Compound	Symmetry	Method	Result
VRe3	Cmmm, #65	DFT-PBEsol	electronic density of states near the Fermi level (within about 0.2 eV) 0.915 states/eV per atom; mean Fermi speed 5.272 10⁵ m/s
β-brass (CuZn)	Pm-3m, #221	DFT-PBE	electronic density of states near the Fermi level (within about 0.2 eV) 0.252 states/eV per atom